Calculated properties

We ran hybrid DFT (HSE06) on the (Cl_O + Si_Zr) complex in monoclinic ZrO2 in No. 14 (charge 0, spin 1/2, on the O site with 3 Zr at a mean 2.09 Å, about C1 symmetry, nucleus: O with 4 Zr at 2.12 to 2.31 Å, 2.12 Å from the atom with the most spin) (remark: this charge is never the stable one) and found that its ¹⁷O HFC principal value Aii (lowest in magnitude) is 6.49 MHz, its intermediate-magnitude principal value of the ¹⁷O hyperfine tensor is 8.97 MHz, its ¹⁷O HFC principal value Aii (greatest in magnitude) is -11.7 MHz and its core correction A1c to the ¹⁷O Fermi-contact hyperfine coupling is 3.03 MHz.
We ran hybrid DFT (HSE06) on the point defect W_Hf in orthorhombic HfO2 in No. 29 (charge +1, spin 1/2, about C1 symmetry, nucleus: O with 1 W at 1.93 Å and 2 Hf at 2.21 to 2.22 Å, 1.93 Å from the atom with the most spin) (remark: the electron may be partly the host's own) and found that its ¹⁷O HFC principal value Aii (lowest in magnitude) is 8.17 MHz, its intermediate-magnitude principal value of the ¹⁷O hyperfine tensor is 10.4 MHz, its ¹⁷O HFC principal value Aii (greatest in magnitude) is -19.6 MHz and its core correction A1c to the ¹⁷O Fermi-contact hyperfine coupling is 5.28 MHz.